Compound  System  Functional  Remark  ⁶⁷Zn quadrupolar coupling constant C_Q [MHz]
amorphous InGaZnO4  Zn atom (bonded to 4 O; to 5 O without the defect; 2.41 Å from the defect) at interstitial H (charge -1; as a hydroxyl; nearest metals Zn at 2.4 Å, Ga at 2.7 Å, In at 2.8 Å, In at 2.9 Å and Zn at 3.3 Å)  LAK on r2SCAN geometries  such values missed their lab check; a learned potential made the glass; metals trap two of the electrons, and in HSE06 such forms are almost never as stable as charge +1; includes a lasting rearrangement of the glass  27.8